Simulation summary

Within r2SCAN on r2SCAN+rVV10 geometries, a proton bound to O at the 180° domain wall on (010) in polar orthorhombic (Pca21) Hf0.5Zr0.5O2 (with the tetragonal pattern reversed and the polar layers in register, which is locally Pbca, cations ordered in planes that alternate along c, charge +1, defect at (0.25, 0.75, 0.25) of the non-polar parent's cell, 3-fold O site, one defect per 53 Å² of wall, wall moving with oxygen crossing the cation plane) (remark: not checked against measurements; uncorrected for its images' field, which can attract the wall) is found to have a barrier for the wall to step through the defect (easier direction) of 0.734 eV, a barrier for the wall to step through the defect (harder direction) of 0.790 eV, a highest overall climb for the wall to pass the defect (easier direction) of 0.869 eV and a highest overall climb for the wall to pass the defect (harder direction) of 0.889 eV.
Within DFT-r2SCAN, an O atom (bonded to 2 In, 1 Ga and 1 Zn; to 3 In and 1 Ga without the defect; 2.31 Å from the defect) at an O vacancy (charge +2; the missing O was bonded to 1 In and 3 Zn; nearest metals Zn at 2.0 Å, In at 2.2 Å, Zn at 2.4 Å, Zn at 2.7 Å and Zn at 3.3 Å) in non-crystalline InGaZnO$_4$ (remark: such values missed their lab check; a learned potential made the glass; includes a lasting rearrangement of the glass) is found to have a quadrupole coupling C_Q of ¹⁷O of -2.79 MHz and a field-gradient asymmetry η of 0.74.
Within r2SCAN+rVV10, the etch step (*O)2SiF2 + HBr(g) → (*O)SiBrF2 + *OH (HBr breaking the Si-O back bond; once the site has reacted with 1 HF) on amorphous SiO2 with 4.1 OH per nm² (at the Si that starts bonded to F at 1.57, F at 1.58, O at 1.60 and O at 1.61 Å, whose 1.61 Å bond breaks, 1.45 nm² cell) (remark: one patch of a glass that a learned potential made; one site of one small amorphous model; the surface is metastable, as it has a lower form) is found to have a zero-point correction to the activation barrier (from the adsorbed state) of 0.02 eV, a zero-point correction to the transition-state energy (relative to the separated reactants) of 0.06 eV, a zero-point correction to the adsorption energy before reaction of 0.04 eV and a zero-point correction to the reaction energy (from the separated reactants to the product) of 0.12 eV.
The point defect O$_{i}$ in ZnSe was studied in r2SCAN with HSE06 band edges (remark: a further charge may be stable; a lower state may be missing), where its highest stable charge equals 0.00 e and its lowest stable charge equals -2 e.
LuOsB2 [Pnma] (r2SCAN structure, axes b < a < c) was studied in LAK + Boltzmann transport with a constant relaxation time (remark: the same calculation in r2SCAN missed its lab check on Hall coefficients for a constant mean free path; a component's sign depends on the scattering that is assumed), where its ordinary weak-field Hall coefficient at 295 K (negative if electron-like) (field along a) equals -23.0 ×10⁻¹⁰ m³/C, its ordinary weak-field Hall coefficient at 295 K (negative if electron-like) (field along b) equals 1.70 ×10⁻¹⁰ m³/C, its ordinary weak-field Hall coefficient at 295 K (negative if electron-like) (field along c) equals -0.972 ×10⁻¹⁰ m³/C and its ordinary weak-field Hall coefficient at 295 K (negative if electron-like) (averaged over directions) equals -7.44 ×10⁻¹⁰ m³/C.
The point defect Mn$_{Si}$ in 4H-SiC [#186] (2a site, CN = 4 (C), d$_{avg}$ = 1.88 Å) was studied in DD-RSH-CAM, where its distance from the Mn atom to its nearest neighbour, C (charge +1) equals 2.00 Å, its displacement of the Mn atom from the lattice site (charge +1) equals 0.02 Å, its distance from the Mn atom to its nearest neighbour, C (charge 0) equals 2.02 Å, its displacement of the Mn atom from the lattice site (charge 0) equals 0.05 Å, its distance from the Mn atom to its nearest neighbour, C (charge -1) equals 2.03 Å and its displacement of the Mn atom from the lattice site (charge -1) equals 0.03 Å.
Within r2SCAN ΔSCF on r2SCAN+rVV10 geometries, a C atom (in CH3; bonded to 3 H, and to 3 Mo of the surface) of reacted SiMe2(NMe2)2 (split into C5H15N2Si (on Mo) and CH3 (on Mo)) on clean Mo(110) surface (adsorbed at a surface density of 0.89 × 10¹⁴ per cm²) (remark: not checked against measurements; other products may be lower) is found to have a core-level C 1s binding-energy shift (relative to C bonded to 3 H and Si in gaseous SiMe2(NMe2)2, after adding the adsorbate-free surface's work function) of -0.66 eV, an initial-state part of the C 1s shift (relative to C bonded to 3 H and Si in gaseous SiMe2(NMe2)2, after adding the adsorbate-free surface's work function) of 2.61 eV and a final-state (screening) part of the C 1s shift (relative to C bonded to 3 H and Si in gaseous SiMe2(NMe2)2, after adding the adsorbate-free surface's work function) of -3.27 eV.
Within DFT-PBEsol, IrGe [#62] (crystal structure from r2SCAN, cell edges b, a, c in order of increasing length) is found to have a ballistic conductance per area (across the (111) plane) of 0.751 ×10¹⁵ S/m².
a single Ru adatom on Cu(111) with a quarter monolayer of I was studied in RPBE (remark: the same calculation in r2SCAN+rVV10 missed its lab check on metal adatoms; the adatom is metastable, as it's lower once it enters or rearranges the surface; functionals disagree on its spin; the added element's arrangement is assumed), where its adsorption energy from the free atom (negative if bound) equals -3.521 eV.
gaseous RuF(CO)3 (name: tricarbonylfluororuthenium) was studied in ωB97M-V//ωB97X-D3(BJ), where its Ru 4d share of the orbital emptied by vertical ionization equals 66 %, its F 2p share of the orbital emptied by vertical ionization equals 14 %, its O 2p share of the orbital emptied by vertical ionization equals 10 %, its C 2p share of the orbital emptied by vertical ionization equals 7 % and its root-mean-square radius of the orbital emptied by vertical ionization equals 1.5 Å.
Within DFT-PBEsol, Cl at the coincidence interface of Mo(110) with N-terminated WC-type TaN(0001) (one solute atom per 1.05 nm², matched at 15:14 surface cells, rotated by 0.4°, TaN strained by 1.4% and -0.7%) (remark: not checked against measurements; an idealized interface, with no sites tried inside the TaN) is found to have a segregation energy from a substitutional site in bulk Mo (negative if bound) (most stable site) of -0.99 eV.
Within transition-state theory on rev-vdW-DF2//r2SCAN+rVV10, the reaction O-[C4H12NSi]* + Hf(MeCp)2Me(OMe) → O-Hf(MeCp)2(OMe)* + [C4H12NSi]Me (Hf(MeCp)2Me(OMe) = methoxo(methyl)bis(methylcyclopentadienyl)hafnium) at a full inhibitor layer of bis(dimethylamino)dimethylsilane (bound by SiMe2(NMe2)2 + H* → SiC4H12N* + C2H7N; 1.7 per nm²) on amorphous HfO$_2$ surface with an OH density of 6.7 nm⁻² (supercell area 1.19 nm², p$_{gas}$ = 10 Pa) (remark: not checked against measurements; from a constrained structure, not a true saddle; one patch of a glass that a learned potential made; other bonds change too; with estimated vibrations) is found to have a log10 of the rate constant of the reaction from the adsorbed state in s⁻¹ (250 °C) of -26.4.